DFT results

PBEsol0 predicts that cubic carbon (C) [Fd-3m] has a calculated electronic band gap of 6.16 eV. Experimentally, it has a band gap of 5.4 eV (diamond, 0 K).
DFT (PBE) predicts that orthorhombic MgNiF4(100) [Cmmm] (film thickness 13.2 Å) (remark: doubtful) has a calculated electronic band gap of 0.47 eV.